Simulation summary

| Crystal | Space group | System | Functional | Remark | Surface energy per unit area [J/m²] |
|---|---|---|---|---|---|
| CaAu₂GaGe | #129 | (100) face, 8.6 Å thick film | hybrid DFT (HSE06) | doubtful: it includes the strain energy of another functional's geometry | 0.86 |